We ran HSE06 ΔSCF on r2SCAN+rVV10 geometries on a surface O atom (bonded to 4 La; 3.4 Å below the adsorbate-free surface's top heavy atom) beside reacted SiCl4 (split into Cl3Si (on O) and Cl (on La)) on hydroxylated hexagonal La2O3(0001) (10.0 OH/nm²) (coverage 0.83 per nm²) (remark: its lab check passed, but had no case like this; one of several forms of this termination; the surface is metastable, as it has a lower form; the substrate's O line converged slowly; other products may be lower; a little less sure, as it converged slowly) and found that its O 1s binding energy shift relative to the substrate peak is -0.51 eV. When an O atom (neighbours Ga at 1.86 Å (which has 3 O), Ga at 1.89 Å (4 O), Zn at 1.99 Å (4 O); H at 2.16 Å; 2.16 Å from the defect) at an O vacancy with one H 3.9 Å away (charge -1; as H on metal; the missing O was bonded to 3 Ga; the metals nearest to the vacant site are Ga at 1.3 Å, Ga at 1.5 Å, Zn at 1.8 Å, Zn at 3.2 Å and Zn at 3.3 Å) in amorphous Ga-Zn-O with Ga:Zn = 1:1 is calculated with HSE06 ΔSCF on r2SCAN geometries (remark: not checked against measurements; a learned potential made the glass; metals trap two of the electrons; without the cell's charged background, about 0.2 eV higher per unit of positive charge), the O 1s core-level binding energy shift relative to the O average in the defect-free film is -0.25 eV. We ran LAK ΔSCF on r2SCAN geometries on an O atom (neighbours Ga at 1.83 Å (which has 4 O), In at 2.15 Å (4 O), In at 2.15 Å (5 O); 2.47 Å from the defect) at interstitial H (charge -1; as H on metal; nearest metals In at 1.9 Å, In at 2.0 Å, In at 2.7 Å, In at 2.9 Å and In at 3.5 Å) in amorphous indium gallium zinc oxide with an atomic ratio of In:Ga:Zn = 4:1:1 (remark: not checked against measurements; a learned potential made the glass; usually not the lowest form at this charge; without the cell's charged background, about 0.2 eV higher per unit of positive charge) and found that its O 1s core-level binding energy shift relative to the O average in the defect-free film is -0.07 eV. We ran r2SCAN ΔSCF on an O atom (neighbours Ga at 1.83 Å (which has 4 O), Ga at 1.99 Å (5 O), Zn at 2.09 Å (4 O); 3.23 Å from the defect) at an O vacancy (charge 0; the missing O was bonded to 2 Ga and 1 Zn; nearest metals Zn at 1.3 Å, Ga at 1.5 Å, Ga at 2.9 Å, Ga at 3.2 Å and Ga at 3.3 Å) in amorphous In-Ga-Zn oxide (In:Ga:Zn = 1:4:1) (remark: not checked against measurements; a learned potential made the glass) and found that its O 1s core-level binding energy shift relative to the O average in the defect-free film is -0.43 eV. When an O atom (neighbours Ga at 1.78 Å (which has 4 O), Ga at 1.85 Å (5 O), Ga at 2.03 Å (5 O)) in amorphous In-Ga oxide (In:Ga = 1:5) (defect-free, quenched sample 3) is calculated with LAK ΔSCF on r2SCAN geometries (remark: not checked against measurements; a learned potential made the glass), the O 1s core-level binding energy shift relative to the O average in the defect-free film is 0.20 eV. When an O atom (neighbours Ga at 1.85 Å (which has 5 O), Zn at 1.89 Å (4 O), Ga at 1.90 Å (5 O); 3.61 Å from the defect) at interstitial H (charge -1; as H on metal; nearest metals Zn at 1.7 Å, Ga at 1.7 Å, Zn at 2.7 Å, Zn at 3.0 Å and Zn at 3.1 Å) in amorphous Ga-Zn-O with Ga:Zn = 1:2 is calculated with r2SCAN ΔSCF (remark: not checked against measurements; a learned potential made the glass; usually not the lowest form at this charge; without the cell's charged background, about 0.2 eV higher per unit of positive charge), the O 1s core-level binding energy shift relative to the O average in the defect-free film is -0.23 eV. We ran PBEsol ΔSCF on HSE06 geometries on an O atom (bonded to 3 Si at 1.77 to 1.78 Å; 2.0 Å from the defect's centre; 5.9 Å into the amorphous SiO2 from the interface) at an O vacancy (charge +2; 5.7 Å into the amorphous SiO2 from the interface) in a stack of amorphous SiO2 on amorphous InGaZnO4 (model 2) (remark: atoms' shifts narrowly missed their lab check; one small model of the interface; atoms move off their sites; includes this model's interface dipole) and found that its E_B − ⟨E_B⟩ for O 1s (average taken inside the amorphous InGaZnO4 without the defect) is 4.74 eV, its O 1s binding energy shift due to initial-state effects, relative to the line averaged over the interior of the amorphous InGaZnO4 before the defect is introduced is 3.25 eV and its final-state term in ΔE_B(O 1s), taking the interior mean of the defect-free amorphous InGaZnO4 as zero is 1.49 eV. We ran HSE06 ΔSCF on r2SCAN geometries on a hydroxyl's O at an O vacancy holding two H (charge +2) in amorphous indium gallium zinc oxide with an atomic ratio of In:Ga:Zn = 3:1:1 (remark: a learned potential made the glass; without the cell's charged background, about 0.2 eV higher per unit of positive charge; some sites include a lasting rearrangement of the glass) and found that its mean O 1s binding energy of 8 sites minus that of all O atoms in the defect-free film is 1.47 eV, its lowest O 1s core-level shift among 8 sites, relative to the mean O 1s binding energy of the defect-free film is 0.52 eV and its O 1s core-level binding energy shift relative to the O average in the defect-free film (maximum over 8 sites) is 2.02 eV. We ran HSE06 ΔSCF on an O atom (bonded to 1 Ga at 1.86 Å and 3 Zn at 2.00 to 2.11 Å; 3.3 Å from the defect's centre; 4.2 Å into the amorphous InGaZn4O7 from the interface) at an O vacancy (charge +2; 1.0 Å into the amorphous InGaZn4O7 from the interface) in a stack of amorphous Al2O3/amorphous InGaZn4O7 heterostructure (remark: atoms' shifts narrowly missed their lab check; one small model of the interface; includes a wider rearrangement of the stack) and found that its E_B − ⟨E_B⟩ for O 1s (average taken inside the amorphous InGaZn4O7 without the defect) is 0.54 eV. We ran r2SCAN ΔSCF on r2SCAN+rVV10 geometries on an O atom (in C5H7CuO2; bonded to C and Cu; one of 2 alike) of the adsorbed product of the step O-H* + Cu(acac)2 → O-Cu(acac)* + Hacac on α-cristobalite SiO2(101) with 4.9 single silanols per nm² (coverage 0.61 per nm²) (remark: not checked against measurements; the product may have lower forms) and found that its O 1s core-level shift with respect to O bound to 2 H atoms in gaseous H2O is -1.97 eV, its O 1s XPS shift due to initial-state effects, relative to O with 2 bonded H neighbors in H2O vapor is 1.40 eV and its final-state contribution to the O 1s core-level shift relative to O bonded to 2 H in gas-phase H2O is -3.37 eV. When the O atom (of those within 4 Å) whose 1s level changes most at an O vacancy (charge +2) in amorphous indium gallium zinc oxide with an atomic ratio of In:Ga:Zn = 3:2:1 is calculated with r2SCAN ΔSCF (remark: not checked against measurements; a learned potential made the glass; without the cell's charged background, about 0.2 eV higher per unit of positive charge; some sites aren't minima in HSE06; some sites include a lasting rearrangement of the glass), the site-averaged oxygen 1s core-electron binding energy shift (ΔCEBE) for the 4 sites bonded to 3 indium and 1 gallium atoms, relative to the oxygen mean in the defect-free film is 0.37 eV, the O 1s ⟨ΔE_b⟩ over the 3 sites with bonds to 4 In (zero at the mean O binding energy of the film without defects) is 0.09 eV, the site-averaged oxygen 1s core-electron binding energy shift (ΔCEBE) for the 3 sites bonded to 1 indium and 2 gallium atoms, relative to the oxygen mean in the defect-free film is 0.76 eV, the mean O 1s core-level binding-energy shift over the 5 sites bonded to 1 In, 1 Ga and 1 Zn (relative to the O mean in the defect-free film) is 0.29 eV and the mean O 1s core-level binding-energy shift over the 3 sites bonded to 1 In, 1 Ga and 2 Zn (relative to the O mean in the defect-free film) is 0.60 eV. We ran PBEsol ΔSCF on HSE06 geometries on an O atom (bonded to 3 Al at 1.70 to 1.87 Å; 2.5 Å from the defect's centre; 3.1 Å into the amorphous Al2O3 from the interface) at an O vacancy (charge 0; 3.5 Å into the amorphous Al2O3 from the interface) in a stack of Al2O3 on Ge(001) (remark: atoms' shifts narrowly missed their lab check; one small model of the interface) and found that its E_B − ⟨E_B⟩ for O 1s (average taken inside the amorphous Al2O3 without the defect) is -0.58 eV, its O 1s binding energy shift due to initial-state effects, relative to the line averaged over the interior of the amorphous Al2O3 before the defect is introduced is -0.47 eV and its final-state term in ΔE_B(O 1s), taking the interior mean of the defect-free amorphous Al2O3 as zero is -0.11 eV. When an O atom (bonded to C, and to Ti of the surface) of intact adsorbed EtCOOH on bare anatase TiO2(101) (coverage 0.86 per nm²) is calculated with HSE06 ΔSCF on r2SCAN+rVV10 geometries (remark: not checked against measurements), the gas-phase-referenced O 1s CLS (EtCOOH, O bonded to C) is -0.16 eV. When an O atom (neighbours Zn at 1.97 Å (which has 4 O), In at 2.18 Å (5 O), In at 2.20 Å (6 O), In at 2.25 Å (6 O)) in amorphous indium gallium zinc oxide with an atomic ratio of In:Ga:Zn = 5:1:3 (defect-free, quenched sample 5) is calculated with LAK ΔSCF on r2SCAN geometries (remark: not checked against measurements; a learned potential made the glass), the O 1s core-level binding energy shift relative to the O average in the defect-free film is -0.19 eV. When an O atom (bonded to 2 Si at 1.56 to 1.65 Å with an angle of 172°; 4.4 Å from the defect's centre; 4.6 Å into the amorphous SiO2 from the interface) at an O vacancy (charge -2; 2.0 Å into the amorphous SiO2 from the interface) in a stack of 4H-SiC(11-20) with an overlayer of SiO2 is calculated with PBEsol ΔSCF on HSE06 geometries (remark: atoms' shifts narrowly missed their lab check; one small model of the interface; its carriers may lie in a trap of the stack's own; the defect has rebonded away from its first site; not converged with the cell's size), the E_B − ⟨E_B⟩ for O 1s (average taken inside the amorphous SiO2 without the defect) is -1.89 eV and the O 1s binding energy shift due to initial-state effects, relative to the line averaged over the interior of the amorphous SiO2 before the defect is introduced is -1.82 eV. We ran r2SCAN ΔSCF on the O atom (of those within 4 Å) whose 1s level changes most at an O vacancy holding one H (charge -1; with two electrons trapped on metals) in amorphous indium gallium zinc oxide with an atomic ratio of In:Ga:Zn = 10:1:1 (remark: not checked against measurements; a learned potential made the glass; without the cell's charged background, about 0.2 eV higher per unit of positive charge; most sites may ionize in a larger cell; some sites aren't minima in HSE06; some sites include a lasting rearrangement of the glass; most sites are probably less stable than at charge +1) and found that its mean O 1s binding energy of 23 sites minus that of all O atoms in the defect-free film is -0.13 eV, its lowest O 1s core-level shift among 23 sites, relative to the mean O 1s binding energy of the defect-free film is -0.74 eV, its O 1s core-level binding energy shift relative to the O average in the defect-free film (maximum over 23 sites) is 0.56 eV, its site-averaged oxygen 1s core-electron binding energy shift (ΔCEBE) for the 4 sites bonded to 2 indium and 1 gallium atoms, relative to the oxygen mean in the defect-free film is 0.01 eV, its site-averaged oxygen 1s core-electron binding energy shift (ΔCEBE) for the 4 sites bonded to 2 indium and 1 zinc atoms, relative to the oxygen mean in the defect-free film is -0.51 eV and its O 1s ⟨ΔE_b⟩ over the 4 sites with bonds to 3 In (zero at the mean O binding energy of the film without defects) is -0.24 eV. When an O atom (bonded to 2 Si at 1.59 to 1.65 Å with an angle of 168°; 3.1 Å from the defect's centre; 1.0 Å into the Si from the interface) at a Si dangling bond (backed by three Si, a model of the Pb1 centre) with added O (charge +1; 0.8 Å into the Si from the interface) in a stack of Si(001) with an overlayer of SiO2 is calculated with PBEsol ΔSCF on HSE06 geometries (remark: atoms' shifts narrowly missed their lab check; one small model of the interface; the defect has rebonded away from its first site; a final state kept from drawing electrons into an empty level; includes this model's interface dipole), the E_B − ⟨E_B⟩ for O 1s (average taken inside the amorphous SiO2 without the defect) is -0.90 eV, the O 1s binding energy shift due to initial-state effects, relative to the line averaged over the interior of the amorphous SiO2 before the defect is introduced is 0.50 eV and the final-state term in ΔE_B(O 1s), taking the interior mean of the defect-free amorphous SiO2 as zero is -1.40 eV. When an O atom (bonded to C, and to Hf of the surface) of intact adsorbed Mo(CO)6 on amorphous HfO2 surface at a coverage of 6.7 F atoms per nm² (coverage 0.84 per nm²) is calculated with PBEsol ΔSCF on r2SCAN+rVV10 geometries (remark: not checked against measurements; one small patch, and a learned potential made the glass; the surface is metastable, as it has a lower form), the core-level O 1s binding-energy shift relative to O bonded to C in gaseous hexacarbonylmolybdenum is -0.06 eV. When an O atom (bonded to 3 Al at 1.83 to 1.92 Å and 1 Hf at 2.38 Å; 0.8 Å into the amorphous Al2O3 from the interface) in a stack of (100)-oriented orthorhombic HfO2 on amorphous Al2O3 is calculated with HSE06 ΔSCF (remark: atoms' shifts narrowly missed their lab check; one small model of the interface), the ΔBE(O 1s) vs. the amorphous Al2O3 interior mean is 0.10 eV. When an O atom (neighbours Ga at 1.85 Å (which has 4 O), Zn at 1.96 Å (3 O), In at 2.06 Å (5 O), Zn at 2.43 Å (6 O); 2.9 Å from the defect) at an O vacancy holding two H (charge 0; as two H on metals; the missing O was bonded to 1 In and 2 Zn; nearest metals Zn at 2.0 Å, In at 2.0 Å, Zn at 2.3 Å, In at 3.2 Å and Ga at 3.5 Å) in amorphous In-Ga-Zn oxide (In:Ga:Zn = 3:1:2) is calculated with HSE06 ΔSCF on r2SCAN geometries (remark: not checked against measurements; a learned potential made the glass), the O 1s core-level binding energy shift relative to the O average in the defect-free film is 0.48 eV. When an O atom (bonded to 3 Hf at 2.05 to 2.11 Å; 2.5 Å from the defect's centre; 3.3 Å into the monoclinic HfO2(001) from the electrode's outer plane) at interstitial O (0.9 Å outside the electrode's outer plane) in a stack of monoclinic HfO2(001) between TiN(111) electrodes is calculated with r2SCAN ΔSCF (remark: atoms' shifts narrowly missed their lab check; one small model of the interface; the shift's zero is unsure by a few tenths of an eV), the BE(O 1s) − mean BE(O 1s in defect-free monoclinic HfO2(001), 3–5.5 Å from the metal) is -0.21 eV. When an O atom (bonded to C, and to Ru of the surface) of intact adsorbed Ru(acac)3 on bare Ru(0001) (coverage 0.63 per nm²) is calculated with r2SCAN ΔSCF on r2SCAN+rVV10 geometries (remark: not checked against measurements; partly dissociated, with a bond stretched by over 18%), the O 1s BE shift from O with 2 bonded H neighbors in H2O vapor (WF of the adsorbate-free surface added) is -4.26 eV, the initial-state O 1s binding energy shift (vs. O bound to 2 H in gaseous H2O, work function of the adsorbate-free surface added) is 1.02 eV and the final-state (FS) term of the O 1s CLS (ref. O bound to 2 H in H2O gas, adsorbate-free surface WF added) is -5.28 eV. When an O atom (neighbours Ga at 1.96 Å (which has 5 O), In at 2.11 Å (5 O), In at 2.19 Å (5 O); 2.8 Å from the defect) at an O vacancy holding one H (charge +1; as H on metal; the missing O was bonded to 2 In and 1 Ga; nearest metals Ga at 1.9 Å, In at 2.1 Å, In at 2.4 Å, Ga at 3.0 Å and In at 3.1 Å) in amorphous In-Ga-O with In:Ga = 2:1 is calculated with HSE06 ΔSCF on r2SCAN geometries (remark: not checked against measurements; a learned potential made the glass; without the cell's charged background, about 0.2 eV higher per unit of positive charge), the O 1s core-level binding energy shift relative to the O average in the defect-free film is -0.32 eV. When an O atom (neighbours Ga at 1.92 Å (which has 4 O), Ga at 1.95 Å (5 O), In at 2.19 Å (6 O), Zn at 2.39 Å (4 O); 2.42 Å from the defect) at interstitial H (charge -1; as H on metal; nearest metals Zn at 1.7 Å, Ga at 2.0 Å, In at 2.2 Å, In at 2.3 Å and Zn at 2.9 Å) in amorphous In-Ga-Zn oxide (In:Ga:Zn = 2:3:1) is calculated with r2SCAN ΔSCF (remark: not checked against measurements; a learned potential made the glass; usually not the lowest form at this charge; without the cell's charged background, about 0.2 eV higher per unit of positive charge), the O 1s core-level binding energy shift relative to the O average in the defect-free film is -0.23 eV.